Computed values

1. calcium platinum aluminum silicide Ca2Pt3AlSi4 [No. 115]: r²SCAN interband ε2 (0.5 eV) 72, interband ε2 (0.75 eV) 39, interband ε2 (1 eV) 22, interband ε2 (1.25 eV) 18, interband ε2 (1.5 eV) 16, interband ε2 (2 eV) 11
2. Y2ZnAl2 intermetallic [No. 71]: r²SCAN interband ε2 (0.5 eV) 31, interband ε2 (0.75 eV) 30, interband ε2 (1 eV) 31, interband ε2 (1.25 eV) 29, interband ε2 (1.5 eV) 20, interband ε2 (2 eV) 17
3. Mg3AgAu2 intermetallic [No. 164]: r²SCAN interband ε2 (3 eV) 3.0, interband ε2 (5 eV) 3.1
4. Ba3Zn2Bi4 intermetallic [No. 12]: r²SCAN+rVV10 interband ε2 (3 eV) 16, interband ε2 (5 eV) 6.0
5. HfNiCu intermetallic [No. 107]: r²SCAN interband ε2 (3 eV) 18, interband ε2 (5 eV) 11
6. Ca2PtIn6 intermetallic [No. 164]: r²SCAN interband ε2 (3 eV) 13, interband ε2 (5 eV) 4.9
7. Ba3Pd2Bi4 intermetallic [No. 12]: r²SCAN+rVV10 interband ε2 (3 eV) 10, interband ε2 (5 eV) 6.8
8. Sc3Au2Zn4 intermetallic [No. 12]: r²SCAN interband ε2 (0.5 eV) 64, interband ε2 (0.75 eV) 55, interband ε2 (1 eV) 34, interband ε2 (1.25 eV) 21, interband ε2 (1.5 eV) 17, interband ε2 (2 eV) 13
9. MgCu5Al2 intermetallic [No. 123]: r²SCAN interband ε2 (0.5 eV) 36, interband ε2 (0.75 eV) 11, interband ε2 (1 eV) 5.8, interband ε2 (1.25 eV) 2.8, interband ε2 (1.5 eV) 2.1, interband ε2 (2 eV) 7.6
10. La3MgCo [Pm-3m]: r²SCAN interband ε2 (3 eV) 12, interband ε2 (5 eV) 4.2
11. barium palladium tin antimonide Ba2Pd4Sn3Sb [No. 115]: r²SCAN interband ε2 (3 eV) 6.8, interband ε2 (5 eV) 6.6
12. HfFe4Zn intermetallic [No. 216]: r²SCAN interband ε2 (3 eV) 14, interband ε2 (5 eV) 9.0
13. molybdenum nickel silicide MoNiSi [No. 62]: r²SCAN interband ε2 (0.5 eV) 73, interband ε2 (0.75 eV) 54, interband ε2 (1 eV) 34, interband ε2 (1.25 eV) 26, interband ε2 (1.5 eV) 25, interband ε2 (2 eV) 23
14. ordered Zr3In0.25Al0.75 [No. 123]: r²SCAN interband ε2 (0.5 eV) 72, interband ε2 (0.75 eV) 64, interband ε2 (1 eV) 51, interband ε2 (1.25 eV) 38, interband ε2 (1.5 eV) 31, interband ε2 (2 eV) 21
15. Sr2CuSn6 intermetallic [No. 38]: r²SCAN interband ε2 (3 eV) 12, interband ε2 (5 eV) 6.4
16. La6CoIr2Pd intermetallic [No. 146]: r²SCAN interband ε2 (0.5 eV) 54, interband ε2 (0.75 eV) 38, interband ε2 (1 eV) 36, interband ε2 (1.25 eV) 27, interband ε2 (1.5 eV) 24, interband ε2 (2 eV) 16
17. HfTaPd6 intermetallic [No. 194]: r²SCAN interband ε2 (0.5 eV) 18, interband ε2 (0.75 eV) 19, interband ε2 (1 eV) 19, interband ε2 (1.25 eV) 19, interband ε2 (1.5 eV) 20, interband ε2 (2 eV) 34
18. Hf2ZrPt [P4/mmm]: r²SCAN interband ε2 (3 eV) 12, interband ε2 (5 eV) 12
19. RhPtZn intermetallic [No. 6]: r²SCAN interband ε2 (0.5 eV) 111, interband ε2 (0.75 eV) 63, interband ε2 (1 eV) 45, interband ε2 (1.25 eV) 41, interband ε2 (1.5 eV) 34, interband ε2 (2 eV) 20
20. GeP2Zr4 [No. 63]: r²SCAN interband ε2 (3 eV) 13, interband ε2 (5 eV) 11
21. Ta4AlSiC2 [P-6m2]: r²SCAN interband ε2 (3 eV) 16, interband ε2 (5 eV) 9.8
22. potassium tantalum telluride KTa2Te4 [No. 12]: r²SCAN+rVV10 interband ε2 (3 eV) 8.0, interband ε2 (5 eV) 11
23. Y2Cu3In intermetallic [No. 69]: r²SCAN interband ε2 (0.5 eV) 82, interband ε2 (0.75 eV) 54, interband ε2 (1 eV) 30, interband ε2 (1.25 eV) 18, interband ε2 (1.5 eV) 15, interband ε2 (2 eV) 8.3
24. yttrium aluminum boride YAlB4 [No. 65]: r²SCAN interband ε2 (0.5 eV) 70, interband ε2 (0.75 eV) 38, interband ε2 (1 eV) 20, interband ε2 (1.25 eV) 16, interband ε2 (1.5 eV) 15, interband ε2 (2 eV) 9.7